Simulation summary

## FeLi2F5 in C2/c, #15
r2SCAN+U results
heat capacity per unit mass at constant volume and 298 K: 0.995 J/(g K)

## SbB2O4F in P32
r2SCAN results
heat capacity per unit mass at constant volume and 298 K: 0.518 J/(g K)

## ordered SrSe0.2S0.8 in C2/m, #12
r2SCAN+rVV10 results
heat capacity per unit mass at constant volume and 298 K: 0.367 J/(g K)

## InAgGeS4 in I-4, #82
r2SCAN+rVV10 results
heat capacity per unit mass at constant volume and 298 K: 0.372 J/(g K)

## C4H6CaN6O8P2 in P21/c, #14
r2SCAN+rVV10 results
heat capacity per unit mass at constant volume and 298 K: 0.865 J/(g K)

## baddeleyite titanium dioxide
r2SCAN results
heat capacity per unit mass at constant volume and 298 K: 0.668 J/(g K)

## Ni3Mo2O11Te in C2/m, #12
r2SCAN+U results
heat capacity per unit mass at constant volume and 298 K: 0.473 J/(g K)

## Dy2CuS2O14Te2 in P-1, #2
r2SCAN results
heat capacity per unit mass at constant volume and 298 K: 0.397 J/(g K)

## ZnBeS2 in I-42d
r2SCAN results
heat capacity per unit mass at constant volume and 298 K: 0.589 J/(g K)

## ordered Mg0.5Zn0.5S in Cm, #8
r2SCAN results
heat capacity per unit mass at constant volume and 298 K: 0.576 J/(g K)

## Al2Co3Mn in P4/mmm, #123
r2SCAN results
heat capacity per unit mass at constant volume and 298 K: 0.457 J/(g K)

## BeCN2 in I-42d, #122
r2SCAN results
heat capacity per unit mass at constant volume and 298 K: 1.10 J/(g K)